According to PBE0@PBE, ordered AlP0.5As0.5 (space group P3m1) has a calculated min. direct gap of 3.361 eV.